Simulation summary

B20 NiSi (space group P213), Mg substituting for Si, 1 in 16 by DFT-r2SCAN => DOS near EF (about ±0.4 eV) 0.295 states/eV per atom
Zr₄AuIn₃ (space group P4/mmm), Hf-on-Zr substitution (HfZr) (next to 8 In and 4 Zr), 1-in-16 replacement by DFT-PBEsol => DOS near EF (about ±0.4 eV) 0.669 states/eV per atom
orthorhombic-I HfO₂ (space group Pbca) by N12 => theoretical E_gap 4.2 eV; vs expt.: HfO2 (monoclinic, P21/c): band gap 6.0 eV (approximate)
Mn₂FePdNi₂(110) surface (space group P4mm), film thickness 5.8 Å by r2SCAN+rVV10 => WF 4.5 eV
Mg₅Pt₆Al(001) surface (space group Immm), film thickness 6.2 Å by DFT-r2SCAN => DOS near EF (about ±0.2 eV) 0.376 states/eV per atom
MgCd₂STe₂(010) surface (space group Imm2), film thickness 13.2 Å by TM => ionization potential 5.5 eV
La₂Rh₃CuGa₄ (space group P4̄m2), Sn-on-Ga substitution (SnGa) (site 2 of 3), 1-in-16 replacement by r2SCAN+SOC => ΔE_sub 0.3 eV
ZrRh2Cu (space group Fm-3m), neutral Cu vacancy, 32-atom cell by DFT-r2SCAN => mean outward displacement of first-shell atoms from the defect site 0.007 Å, largest host-atom relaxation distance 0.013 Å
HfTa₃Pt₄Si₄ (space group Pm) by PET-OMAD-S (machine-learned potential) => incompressibility 210 GPa
CsK₂Au₃Sb₂ (space group R3̄m) by DFT-HSE06 => theoretical largest energy gap near the Fermi level 1.476 eV, theoretical HOMO-LUMO gap 1.476 eV
FrZnBi(112̄0) surface (space group P6̄m2), film thickness 7.0 Å by DFT-r2SCAN => electron affinity 2.6 eV
Sc₂HfRu₃(101) surface (space group P4/mmm), film thickness 12.1 Å by DFT-r2SCAN => DOS near EF (about ±0.2 eV) 0.609 states/eV per atom
Ba6PtS5 (space group C2/m), neutral S vacancy (site 3 of 3), 36-atom cell, from the pure elements by MACE-MPA-0+D3(BJ) (machine-learned potential) => E_f 4.5 eV
Mg₂HfGa₅ (space group P1̄), neutral Mg vacancy (VMg), 32-atom supercell by DFT-HSE06 => DOS near EF (about ±0.4 eV) 0.300 states/eV per atom
Zr₅Pb₃As (space group P6₃/mcm) by TM => DOS near EF (about ±0.4 eV) 0.518 states/eV per atom
Ti₂WNb₂C₅ (space group R3m), Hf-on-Nb substitution (HfNb) (site 2 of 2), 1-in-8 replacement by DFT-HSE06 => ΔE_sub -0.6 eV